{"formula": "MgZn3S3Te", "sg": "R3m", "xc": "PET-OMat-S (machine-learned potential)", "formation energy per atom [eV atom⁻¹]": -0.75}
{"formula": "MnNiSn", "sg": "P6₃/mmc", "xc": "DFT (LDA)", "electronic density of states near the Fermi level (within about 0.2 eV) [states/eV per atom]": 0.764, "spin polarization around the Fermi energy [%]": -31.16, "largest single-site spin moment (m_max) [μ_B]": 2.762, "MAE (positive for easy axis) [meV atom⁻¹]": 0.072, "MAE density (easy axis if positive) [MJ/m³]": 0.842, "orbital magnetic moment of the most magnetic element [μ_B]": 0.015}
{"formula": "Cr₃C₂", "sg": "Cmcm", "xc": "DFT (r2SCAN)", "distance from chromium to the furthest atom in its first coordination sphere [Å]": 2.136}
{"formula": "Co₅CuIn₆", "sg": "Cmmm", "xc": "HISS", "electronic density of states near the Fermi level (within about 0.4 eV) [states/eV per atom]": 0.261, "spin polarization around the Fermi energy [%]": -51.50, "largest single-site spin moment (m_max) [μ_B]": 1.773}
{"formula": "Al5BNP3As2", "sg": "Pm", "case": "+1% biaxial strain in the (100) plane", "xc": "hybrid DFT (HSE06)", "computed minimum direct band gap [eV]": 0.701, "strain energy [meV atom⁻¹]": 2.175, "mean biaxial stress (tension positive) [GPa]": 1.984}
{"formula": "monoclinic Ga₂Se₃", "case": "uniaxial strain ε = -2% along [001]", "xc": "hybrid DFT (HSE06)", "computed minimum direct band gap [eV]": 2.123, "measured": "unstrained Ga2Se3 (β, Cc): band gap = 1.98 eV (300 K, electrical)"}
{"formula": "Cr₈N", "sg": "P4₂/mnm", "xc": "hybrid DFT (HSE06)", "atomic volume [Å³ per atom]": 10.6}
{"formula": "C6H14Cl4CoP2", "sg": "P21/c", "xc": "r2SCAN+rVV10", "atomic volume [Å³ per atom]": 11.3}
{"formula": "Sr₂AgO₂Cl", "sg": "R-3m", "xc": "DFT (r2SCAN)", "threshold energy for strong absorption (10 per micrometer) [eV]": 3.594, "589 nm reflectivity [%]": 11.33, "RI at 589 nm": 2.015, "extinction coefficient k at 589 nm": 0.000, "RI at 193 nm": 1.744, "extinction coefficient k at 193 nm": 0.417}
{"formula": "Ge₂Te₅", "sg": "C2/m", "xc": "hybrid DFT (HSE06)", "computed bandgap [eV]": 0.71}
{"formula": "Hg₅CrNi₂O₈", "sg": "P4/mmm", "xc": "MS-B86bl", "electronic density of states near the Fermi level (within about 0.4 eV) [states/eV per atom]": 0.179, "spin polarization around the Fermi energy [%]": 3.23, "largest single-site spin moment (m_max) [μ_B]": 2.855}
{"formula": "γ′-Ni₃Al", "sg": "Pm-3m", "case": "uniaxial strain ε = -0.8% along [111]", "xc": "hybrid DFT (HSE06)", "net spin moment [μ_B/atom]": 0.30, "measured": "unstrained Ni3Al (L12, Pm-3m): saturation moment per atom = 0.0575 μB"}